Simulation summary

amorphous Sc<sub>0.7</sub>Si<sub>0.3</sub>O<sub>1.41</sub>N<sub>0.16</sub>/Ge interface by r2SCAN meta-GGA (remark: a learned potential made the glass; this method failed its lab check) → mass density of the insulator 3.335 g/cm^3, insulator's high-frequency relative permittivity ε<sub>∞</sub> 3.757